Computed values

| compound | system | theory | remark | initial-state term of ΔE_B(Zr 3d) (reference: Zr on the Al site, defect charge +1) [eV] |
|---|---|---|---|---|
| alpha-Al2O3 | (Zr(Al)–Si(Al)) defect complex, charge -2, atom: Zr with 6 O at 1.99 to 2.25 Å, part of the defect | r²SCAN ΔSCF | such values missed their lab check, which had only other elements | -2.91 |